[DFT (PBEsol)] zinc-blende TiC (F-43m): bulk modulus B = 173 GPa; vs measured: TiC (NaCl structure, Fm-3m): bulk modulus = 242 GPa (from elastic constants)
[GFN1-xTB (tight binding)] tungsten(IV) sulfide (P-3m1, #164): bulk modulus B = 62 GPa; vs measured: WS2 (P63/mmc): bulk modulus = 61 GPa
[PET-OMat-S (machine-learned potential)] InGaNSb (R3m, #160): bulk modulus B = 59 GPa
[PET-OMat-S+D3(BJ) (machine-learned potential)] ordered Y3Sc0.5Ga0.5N4 (C2/m, #12): bulk modulus B = 166 GPa
[DFT (PBEsol)] HfZrCN (P4/mmm, #123): bulk modulus B = 264 GPa
[GFN1-xTB (tight binding)] ZrSSe (P-3m1, #164) (remark: doubtful: it relaxed to a cell whose proportions differ from the given one's by over 8%): bulk modulus B = 42 GPa
[PET-MAD-S 1.6+D3(BJ) (machine-learned potential)] Sc2GaAl2N5 (C2/m): bulk modulus B = 229 GPa
[MACE-MPA-0 (machine-learned potential)] TlCuO (Pmmm, #47): bulk modulus B = 45 GPa